First-principles data

Formula, Space group, Case, Functional, Remark, Result
magnesium chromate (MgCrO4), C2/m, "(001) surface plane, outermost layer O, subsurface Cr, from the bulk band edges", HSE06, -, ionisation energy 9.02 eV
Gd2S3-type yttrium oxide, -, "fluorine at the oxygen position, Wyck. 4c, x/a = 0.03, y/b = 0.25, z/c = 0.39", HSE06, -, (0/+) donor level above the valence band 4.26 eV; donor ionization energy (0/+) 0.02 eV
ordered Ga1.5Al0.5O3, R-3, aluminum self-interstitial, HSE06, further charges may be stable, (2+/3+) triple donor level above the valence band 5.07 eV; (2+/3+) triple donor level below the conduction band 0.22 eV; (+/2+) double donor level above the valence band 5.19 eV; (+/2+) double donor level below the conduction band 0.10 eV; (0/+) donor level above the valence band 5.27 eV; donor ionization energy (0/+) 0.02 eV
ZnLaPO, P4/nmm, "vacant lanthanum site, growth conditions most conducive to defect formation", r²SCAN with HSE06 band edges, -, formation energy at the VBM for charge state 0 6.13 eV; formation energy at the VBM for charge state -1 6.15 eV; formation energy at the VBM for charge state -2 6.22 eV; formation energy at the VBM for charge state -3 6.38 eV
ordered Sc0.125Ga0.875N, Cm, "neutral vacant scandium site, at the Sc-rich extreme", r2SCAN, -, unrelaxed E_form 9.66 eV; total magnetic moment change ΔM 3 μ_B
m-zirconia, -, defect pair of interstitial hydrogen and a vacant oxygen site, HSE06, -, "association energy ((Va_O-H_i)³⁺ from Va_O²⁺ + H_i⁺, energy released on pairing) -0.18 eV; association energy ((Va_O-H_i)⁻ from Va_O⁰ + H_i⁻, energy released on pairing) 0.77 eV; association energy ((Va_O-H_i)²⁻ from Va_O⁻ + H_i⁻, energy released on pairing) 0.67 eV"
orthorhombic disilicon dinitride oxide, -, "migration of the boron interstitial, +3 charge state", CCSD(T) embedded in RPA+, this method missed its lab check, barrier height for migration in the [0 0 1] direction 1.56 eV
α-copper pyrovanadate, -, "neutral vacant vanadium site, at the V-rich extreme", r2SCAN, -, E_f 11.24 eV
Ba3S4I2, C2/c, Se on I's site, r²SCAN+rVV10 with HSE06 band edges, -, unpaired electron number in the q = +1 state 0.00; unpaired electron number in the q = 0 state 1; unpaired electron number in the q = -1 state 0.00
Mg2SeO3F2, Pnma, "chlorine at the oxygen position, Wyck. 4c, x/a = 0.16, y/b = 0.25, z/c = 0.1", r²SCAN with HSE06 band edges, -, (0/+) donor level above the valence band 3.07 eV; donor ionization energy (0/+) 3.74 eV; acceptor ionization energy (-/0) 4.33 eV; (-/0) acceptor level below the conduction band 2.48 eV
ordered Mg0.2Cd0.8S, I-4, sulfur self-interstitial, r²SCAN+rVV10 with HSE06 band edges, -, zero-phonon line for electron capture in charge state +1 2.02 eV; relaxation energy for electron capture in charge state +1 0.46 eV; mean phonon energy ħω for electron capture at q = +1 37 meV; lower bound on the Huang–Rhys factor S for electron capture in charge state +1 12.4; classical electron capture barrier ΔEb (initial charge +1) 1.34 eV; peak photon energy emitted if electron capture by the +1 charge state is radiative 1.56 eV
Ga3LaSrO7, Cmm2, "lanthanum-on-strontium antisite, growth conditions most conducive to defect formation", r²SCAN with HSE06 band edges, -, formation energy at the VBM for charge state +1 -3.74 eV; formation energy at the VBM for charge state -1 5.69 eV
Pt3Ta2Se8, Pbam, "tantalum-on-platinum antisite, at (0, 0, 0) on Wyckoff site 2a, growth optimized to form this defect", r²SCAN with HSE06 band edges, -, formation energy for EF in the middle of the band gap 1.20 eV
pyrite-type tin dioxide, -, "vacant tin site, growth conditions most conducive to defect formation", r²SCAN with HSE06 band edges, further charges may be stable, formation energy for EF in the middle of the band gap 7.80 eV
low-cristobalite gallium phosphate(001) surface, -, "outermost layer half a plane of Ga, subsurface O", r2SCAN, -, "shift of the outer Ga atoms toward the vacuum, relative to the slab midplane -1.08 Å"
C12H24MgO2(010) surface, P-1, "outermost layer H (out of H2C), subsurface H (out of 4 H), H, half a plane of C, half a plane of C, 3 H (out of 4 H), H, HC (out of H2C) and H2C", r²SCAN+rVV10, -, surface formation energy 0.13 J/m2
CrB-type YGe, -, tantalum dissolved at low concentration, r2SCAN, it replaces Y; with a chemical potential of -1.74 eV for the replaced atom, solution energy relative to the elemental solute 0.66 eV
Sc6SeS5(10-1) surface, C2/m, "outermost layer Sc6SeS5, subsurface Sc6SeS5", r2SCAN, -, isotropic part of the surface stress tensor (positive for tension) 2.4 N/m
Sc4SiTe3(10-1) surface, P2/c, "outermost layer Sc, subsurface Sc2SiTe3", r2SCAN, -, isotropic part of the surface stress tensor (positive for tension) 1.5 N/m
SnAu2BaS4, C2221, lanthanum at the barium position, HSE06, -, (-/+) transition level above the valence band 1.26 eV; (-/+) transition level below the conduction band 0.22 eV
Bi3In5S12, C2/m, "Mg on In's site, site 2c at 0 0 0.5, in the growth that favours it most", r²SCAN with HSE06 band edges, -, formation energy for EF in the middle of the band gap 0.14 eV
CoMn5(010) surface, Cmmm, "outermost layer 2 Mn, subsurface MnCo", r2SCAN, -, magnetization integrated within the sphere around each topmost Mn atom 4.08 μ_B; magnetization integrated within the sphere around each topmost Co atom 1.74 μ_B
PdSrGe2Si(001) surface, I4mm, "outermost layer half a plane of Sr, subsurface Si and, on the other side, outermost layer half a plane of Sr, subsurface Pd", r2SCAN, -, "mean surface energy γ 1.17 J/m2; average of the principal surface stresses (mean of both faces, tension positive) -0.1 N/m"
CuMg2GaSe4, I-42m, "Al on Mg's site, in the growth that favours it most", r²SCAN with HSE06 band edges, further charges may be stable, formation energy at the VBM for charge state +1 -1.01 eV; formation energy at the VBM for charge state -1 3.83 eV